DFT results

1. tetragonal ZrMnGe2 (space group P4/nmm), (100) surface plane, 11.2 Å thick film: DFT-PBEsol (remark: doubtful) degree of spin polarisation around EF 3.45 %